Computed values

Task: estimate the OFR2 result for As1 Ba1 Pt2 (Fddd, #70).
Answer: theoretical energy gap 0.00 eV

Task: estimate the LDA result for an Ag1 Hf1 Pd2(110) slab (P4/mmm, #123) (12.0 Å slab).
Answer: density of states within about 0.2 eV of the Fermi energy 0.413 states/eV per atom

Q: What does r2SCAN+rVV10 give for a Si dopant on a Ge site (next to 1 Ge and 4 Rh) in Ge4 Ir1 Rh3 Y2 (C222, #21) (substitution level 1/12)?
A: The density of states within about 0.4 eV of the Fermi energy is 0.425 states/eV per atom.

Q: What does r2SCAN+SOC give for an Ag dopant on a Pd site (14-fold site) in Mg2 P2 Pd5 (P4/mmm, #123) (substitution level 1/20) (remark: doubtful: it includes the strain energy of another functional's geometry)?
A: The substitutional energy is 0.69 eV.

Q: What does vdW-DF-cx+U+SOC give for a Ti dopant on a Ta site (5-fold site) in K1 O3 Ta1 (C2/m, #12) (Ti doping level: 25%)?
A: The theoretical maximum gap around the Fermi energy is 3.510 eV and the theoretical energy of the lowest unoccupied state relative to the highest occupied state is 0.192 eV.
Experiment gives K1 O3 Ta1 (Pm-3m) a band gap of 3.5 eV (n-type).

Task: estimate the PBEsol result for a neutral vacancy on the Ti sublattice in B4 Nb1 Ti2 (Immm, #71) (35-atom simulation cell, with respect to the elemental phases).
Answer: formation energy 5.17 eV

Task: estimate the r2SCAN+SOC result for a Cu2 Nb1(110) slab (I4/mmm, #139) (9.6 Å slab).
Answer: theoretical energy gap 0.00 eV

Q: What does HSE06 give for a neutral Pd-on-Cu antisite in Cu1 Nb1 Pd6 (P4/mmm, #123) (32-atom simulation cell, with respect to the elemental phases) (remark: doubtful: it includes the strain energy of another functional's geometry)?
A: The formation energy is 0.26 eV.